DFT results

Within PET-OMat-S (machine-learned potential), PbMgSeTe (space group P4mm) is found to have an E_f of -0.65 eV atom⁻¹.
Ga5AlN3Sb3 (space group Cm) was studied in DFT-r2SCAN (remark: doubtful: it includes the strain energy of another functional's geometry), where its E_f equals -0.19 eV atom⁻¹.